Computed values

| formula | theory | remark | E_a relative to separately adsorbed reactants [eV] |
|---|---|---|---|
| reaction CoCp(CO)2* + O* → CoCp(CO)* + CO2* on Co(0001) | rev-vdW-DF2 | this method missed its lab check; only an estimate, as no saddle converged | 0.94 |
| conversion of adsorbed CH3C and adsorbed oxygen into adsorbed CH2C and adsorbed OH on Rh(111) | optB88-vdW//rev-vdW-DF2 | the same calculation in rev-vdW-DF2 missed its lab check | 1.50 |
| surface reaction NH* + O* → OH* + N* on the Ir(111) surface | RPBE//rev-vdW-DF2 | - | 1.55 |
| reaction Ti(CH3CH(CH3)O)N* + H* → TiN* + CH3CH(CH3)OH* on N/Ti-terminated TiN(100) | rev-vdW-DF2 | this method missed its lab check; the saddle is only one stage's, and another may be higher; DFT didn't follow the whole path | 1.81 |